First-principles data

* C11H14ClNOS in P21: r2SCAN+rVV10 enthalpy of formation -0.13 eV atom⁻¹
* monoclinic Np2O4F in C2/m: r2SCAN+U average atomic basin volume of neptunium from Bader analysis 15.1 Å3, average atomic basin volume of oxygen from Bader analysis 12.5 Å3, average atomic basin volume of fluorine from Bader analysis 14.8 Å3